Within r²SCAN, monoclinic BaCdGaF₇ (barium cadmium gallium fluoride) (C2/c) is found to have a Ba 5p electron count per atom (filled states) of 5.9, an occupied Ba 5p band center relative to the valence band maximum of -8.79 eV, a Cd 4d electron count per atom (filled states) of 10, an occupied Cd 4d band center relative to the valence band maximum of -4.60 eV, a Ga 4s electron count per atom (filled states) of 0.4 and an occupied Ga 4s band center relative to the valence band maximum of -5.15 eV.
orthorhombic BaCu₂Ga₃ intermetallic (Cmcm) was studied in r²SCAN, where its Ga 4p electron count per atom (filled states) equals 2.6 and its occupied Ga 4p band center relative to the Fermi level equals -3.21 eV.
orthorhombic Co₂Pt intermetallic (Immm) was studied in r²SCAN, where its Co 3d electron count per atom (filled states) equals 7.7, its occupied Co 3d band center relative to the Fermi level equals -2.83 eV, its Pt 5d electron count per atom (filled states) equals 9.0 and its occupied Pt 5d band center relative to the Fermi level equals -4.09 eV.
LaRhSn5 (P4/mmm) was studied in r²SCAN, where its La 5d electron count per atom (filled states) equals 2.3, its occupied La 5d band center relative to the Fermi level equals -3.46 eV, its La 4f electron count per atom (filled states) equals 0.3, its occupied La 4f band center relative to the Fermi level equals -1.40 eV, its Rh 4d electron count per atom (filled states) equals 8.5 and its occupied Rh 4d band center relative to the Fermi level equals -3.01 eV.
cubic K₃BiTe₃ (potassium bismuth telluride) (P2₁3) was studied in r2SCAN+rVV10, where its K 3p electron count per atom (filled states) equals 6.0, its occupied K 3p band center relative to the valence band maximum equals -13.38 eV, its Bi 6s electron count per atom (filled states) equals 1.9, its occupied Bi 6s band center relative to the valence band maximum equals -10.41 eV, its Bi 6p electron count per atom (filled states) equals 2.7 and its Te 5s electron count per atom (filled states) equals 1.8.
monoclinic La₃Zn₄Ga₂ intermetallic (C2/m) was studied in r²SCAN, where its Ga 4s electron count per atom (filled states) equals 1.3, its occupied Ga 4s band center relative to the Fermi level equals -6.07 eV, its Ga 4p electron count per atom (filled states) equals 2.8 and its occupied Ga 4p band center relative to the Fermi level equals -1.60 eV.
C4H20Cl4CoN2O4 (P-1) was studied in r2SCAN+U+rVV10, where its C 2p electron count per atom (filled states) equals 2.8, its occupied C 2p band center relative to the valence band maximum equals -5.50 eV, its O 2p electron count per atom (filled states) equals 4.9, its occupied O 2p band center relative to the valence band maximum equals -4.68 eV, its Cl 3p electron count per atom (filled states) equals 5.7 and its occupied Cl 3p band center relative to the valence band maximum equals -1.43 eV.
Within r²SCAN, CaAg2SbS4 (I-4m2) is found to have an Ag 4d electron count per atom (filled states) of 9.8, an occupied Ag 4d band center relative to the Fermi level of -3.45 eV, a Sb 5s electron count per atom (filled states) of 1.8, an occupied Sb 5s band center relative to the Fermi level of -8.80 eV, a Sb 5p electron count per atom (filled states) of 2.3 and a S 3p electron count per atom (filled states) of 4.9.
orthorhombic In₅Sb (indium antimonide) (Cmmm) was studied in r²SCAN, where its Sb 5p electron count per atom (filled states) equals 3.3 and its occupied Sb 5p band center relative to the Fermi level equals -2.91 eV.
Within r2SCAN+rVV10, Rb2H2Te (C2/c) is found to have a Te 5p electron count per atom (filled states) of 5.4 and an occupied Te 5p band center relative to the valence band maximum of -0.25 eV.
Within r²SCAN, CaCuIn4 (Cmcm) is found to have a Cu 3d electron count per atom (filled states) of 9.7, an occupied Cu 3d band center relative to the Fermi level of -3.60 eV, an In 5s electron count per atom (filled states) of 1.2, an occupied In 5s band center relative to the Fermi level of -5.54 eV, an In 5p electron count per atom (filled states) of 2.3 and an occupied In 5p band center relative to the Fermi level of -3.23 eV.
monoclinic Y₆AsN₂S₂ (C2/m) was studied in r²SCAN, where its N 2p electron count per atom (filled states) equals 4.2, its occupied N 2p band center relative to the Fermi level equals -3.67 eV, its S 3p electron count per atom (filled states) equals 4.6 and its occupied S 3p band center relative to the Fermi level equals -5.08 eV.
Within r²SCAN, trigonal Ba₃Y₂ReO₉ (barium yttrium rhenium oxide) (P3̄m1) is found to have an O 2p electron count per atom (filled states) of 5.0 and an occupied O 2p band center relative to the Fermi level of -3.87 eV.
orthorhombic Rb₃Pb₂Br₃Cl₄ (Imm2) was studied in r2SCAN+rVV10, where its Rb 4p electron count per atom (filled states) equals 6.0, its occupied Rb 4p band center relative to the valence band maximum equals -10.24 eV, its Pb 6s electron count per atom (filled states) equals 1.9, its occupied Pb 6s band center relative to the valence band maximum equals -6.56 eV, its Pb 6p electron count per atom (filled states) equals 1.4 and its Br 4p electron count per atom (filled states) equals 5.5.
Within r²SCAN, tetragonal YPd₁₂Sn₃ intermetallic (P4/mmm) is found to have a Sn 5p electron count per atom (filled states) of 2.3 and an occupied Sn 5p band center relative to the Fermi level of -4.34 eV.
triclinic C₂₀H₁₆N₄O₄ (P1̄) was studied in r2SCAN+rVV10, where its N 2p electron count per atom (filled states) equals 3.3 and its occupied N 2p band center relative to the valence band maximum equals -6.68 eV.
Within r2SCAN+rVV10, tetragonal BaAu₄SnSb₂ (barium gold tin antimonide) (P4/mmm) is found to have a Sn 5p electron count per atom (filled states) of 3.0, an occupied Sn 5p band center relative to the Fermi level of -3.61 eV, a Sb 5s electron count per atom (filled states) of 1.8, an occupied Sb 5s band center relative to the Fermi level of -9.84 eV, a Sb 5p electron count per atom (filled states) of 3.8 and an occupied Sb 5p band center relative to the Fermi level of -3.65 eV.
NbCoP (Pnma) was studied in r²SCAN, where its Nb 4d electron count per atom (filled states) equals 4.5, its occupied Nb 4d band center relative to the Fermi level equals -3.39 eV, its Co 3d electron count per atom (filled states) equals 7.9, its occupied Co 3d band center relative to the Fermi level equals -2.44 eV, its P 3p electron count per atom (filled states) equals 3.6 and its occupied P 3p band center relative to the Fermi level equals -5.73 eV.
rhombohedral NaNb₃Cl₈ (sodium niobium chloride) (R3̄m) was studied in r²SCAN, where its Nb 4d electron count per atom (filled states) equals 3.8, its occupied Nb 4d band center relative to the valence band maximum equals -2.99 eV, its Cl 3p electron count per atom (filled states) equals 5.4 and its occupied Cl 3p band center relative to the valence band maximum equals -5.21 eV.
monoclinic Sr₂GdOsO₆ (strontium gadolinium osmium oxide) (P2₁/c) was studied in r²SCAN, where its O 2p electron count per atom (filled states) equals 5.0 and its occupied O 2p band center relative to the valence band maximum equals -3.44 eV.
Within r²SCAN, Rb5Tl3O (Cmcm) is found to have a Rb 4p electron count per atom (filled states) of 5.9, an occupied Rb 4p band center relative to the valence band maximum of -12.68 eV, a Tl 6s electron count per atom (filled states) of 1.5, an occupied Tl 6s band center relative to the valence band maximum of -5.73 eV, a Tl 6p electron count per atom (filled states) of 2.0 and an occupied Tl 6p band center relative to the valence band maximum of -1.26 eV.
GdOsIrSi2 (I-4m2) was studied in r²SCAN, where its Ir 5d electron count per atom (filled states) equals 8.1, its occupied Ir 5d band center relative to the Fermi level equals -3.55 eV, its Si 3p electron count per atom (filled states) equals 2.8 and its occupied Si 3p band center relative to the Fermi level equals -4.24 eV.
Within r²SCAN, monoclinic Mg₃PdGa intermetallic (Pm) is found to have a Pd 4d electron count per atom (filled states) of 9.6, an occupied Pd 4d band center relative to the Fermi level of -3.38 eV, a Ga 4s electron count per atom (filled states) of 1.4, an occupied Ga 4s band center relative to the Fermi level of -6.44 eV, a Ga 4p electron count per atom (filled states) of 3.1 and an occupied Ga 4p band center relative to the Fermi level of -2.96 eV.
Within r2SCAN+rVV10, monoclinic C₂H₆BaN₈O₄ (C2/c) is found to have a N 2p electron count per atom (filled states) of 3.4, an occupied N 2p band center relative to the valence band maximum of -4.71 eV, a H 1s electron count per atom (filled states) of 0.4 and an occupied H 1s band center relative to the valence band maximum of -7.61 eV.
Within r²SCAN, VWMo6 (P4/mmm) is found to have a V 3d electron count per atom (filled states) of 3.8, an occupied V 3d band center relative to the Fermi level of -1.91 eV, a W 5d electron count per atom (filled states) of 4.8, an occupied W 5d band center relative to the Fermi level of -2.97 eV, a Mo 4d electron count per atom (filled states) of 5.2 and an occupied Mo 4d band center relative to the Fermi level of -2.81 eV.
C10H10CdCl2N2S2 (Fdd2) was studied in r2SCAN+rVV10, where its C 2p electron count per atom (filled states) equals 2.7, its occupied C 2p band center relative to the valence band maximum equals -5.40 eV, its S 3p electron count per atom (filled states) equals 4.5, its occupied S 3p band center relative to the valence band maximum equals -1.76 eV, its Cl 3p electron count per atom (filled states) equals 5.7 and its occupied Cl 3p band center relative to the valence band maximum equals -1.80 eV.
Within r²SCAN, TiVPd (P4/nmm) is found to have a Ti 3d electron count per atom (filled states) of 2.8, an occupied Ti 3d band center relative to the Fermi level of -1.84 eV, a V 3d electron count per atom (filled states) of 4.0, an occupied V 3d band center relative to the Fermi level of -1.43 eV, a Pd 4d electron count per atom (filled states) of 9.2 and an occupied Pd 4d band center relative to the Fermi level of -3.58 eV.
Within r²SCAN, Sc5Mo2 (I4/mmm) is found to have a Sc 3d electron count per atom (filled states) of 1.8, an occupied Sc 3d band center relative to the Fermi level of -1.05 eV, a Mo 4d electron count per atom (filled states) of 5.4 and an occupied Mo 4d band center relative to the Fermi level of -2.05 eV.
Sc3RhGa2AlGe2 (Amm2) was studied in r²SCAN, where its Ge 4p electron count per atom (filled states) equals 3.2 and its occupied Ge 4p band center relative to the Fermi level equals -3.54 eV.
Within r²SCAN, La3IrSn3Ge2 (P-62m) is found to have a Sn 5s electron count per atom (filled states) of 1.4, an occupied Sn 5s band center relative to the Fermi level of -7.66 eV, a Sn 5p electron count per atom (filled states) of 2.5, an occupied Sn 5p band center relative to the Fermi level of -3.30 eV, a Ge 4s electron count per atom (filled states) of 1.4 and an occupied Ge 4s band center relative to the Fermi level of -8.36 eV.
monoclinic C₁₆H₁₀F₄O₂S₂ (C2/c) was studied in r2SCAN+rVV10, where its C 2p electron count per atom (filled states) equals 2.6, its occupied C 2p band center relative to the valence band maximum equals -5.13 eV, its H 1s electron count per atom (filled states) equals 0.7, its occupied H 1s band center relative to the valence band maximum equals -5.42 eV, its O 2p electron count per atom (filled states) equals 4.6 and its occupied O 2p band center relative to the valence band maximum equals -3.28 eV.
orthorhombic SrAg₂BSe₄ (I222) was studied in r²SCAN, where its Ag 4d electron count per atom (filled states) equals 9.8, its occupied Ag 4d band center relative to the Fermi level equals -4.05 eV, its B 2p electron count per atom (filled states) equals 2.3, its Se 4p electron count per atom (filled states) equals 4.7 and its occupied Se 4p band center relative to the Fermi level equals -2.78 eV.